Simulation summary

* Al/Ta co-substituted rutile TiO2 (1 Al and 1 Ta per 8 f.u., each replacing one Ti), film orientation: (110), in-plane lattice: clamped to SnO2, space group: P1, configuration: lowest in energy found: DFT (PBEsol) (remark: not checked against measurements; functionals give different space groups; for one orientation of the dopants) ω_min of the optical phonons at Γ (24-atom cell, nonanalytic term excluded) 23 cm⁻¹, max. optical phonon freq. at Γ (24-atom cell, no NAC) 848 cm⁻¹
* rutile TiO2 supercell of 12 formula units containing 1 titanium vacancy and 4 Ta substituting for Ti, most stable of the configurations tested, unstressed, P1 space group: DFT (PBEsol) (remark: not checked against measurements; the rutile cell can't hold a distortion that may lower it) ω_min of the optical phonons at Γ (35-atom cell, nonanalytic term excluded) 26 cm⁻¹, max. optical phonon freq. at Γ (35-atom cell, no NAC) 947 cm⁻¹
* Al/Ta co-substituted rutile TiO2 (1 Al and 1 Ta per 8 f.u., each replacing one Ti), lowest-energy config. found, (110) film strained to match MoO2, s.g. Cm: DFT (PBEsol) (remark: not checked against measurements; for one orientation of the dopants) ω_min of the optical phonons at Γ (24-atom cell, nonanalytic term excluded) 35 cm⁻¹, max. optical phonon freq. at Γ (24-atom cell, no NAC) 843 cm⁻¹
* SrZrO3 (perovskite, 8 f.u. cell, 6 Ba in place of Sr), stress-free P21/m structure, one SQS configuration: DFT (PBEsol) (remark: not checked against measurements) ω_min of the optical phonons at Γ (40-atom cell, nonanalytic term excluded) 38 cm⁻¹, max. optical phonon freq. at Γ (40-atom cell, no NAC) 786 cm⁻¹